DFT results

At the HSEsol level, a (101̄1)-oriented MgZn₂N₂ surface in P3̄m1 (7.7 Å film) shows an electron affinity of 3.06 eV.
At the PET-MAD-S 1.6 (machine-learned potential) level, MgY₂Cd₄ in C2/m shows a shear modulus (Hill average) of 24.09 GPa, a Young's modulus (Hill average) of 63.27 GPa, a highest zone-centre vibration of the computed cell of 248.6 cm⁻¹, a Poisson's ratio (Hill average) of 0.313, a longitudinal speed of sound in a polycrystal of 3.710 km/s and a transverse speed of sound in a polycrystal of 1.935 km/s.
At the r2SCAN meta-GGA level, a neutral C interstitial in Y8PSe4S3 in R-3m (32-atom cell) shows a largest shift of a host atom of 0.498 Å.
At the DFT (PBEsol) level, ordered Cr₃Sn₀.₂₅Si₀.₇₅ in Fm3̄ shows a longitudinal speed of sound in a polycrystal of 7.759 km/s, a transverse speed of sound in a polycrystal of 4.441 km/s and an elastic Debye temperature of 647.5 K.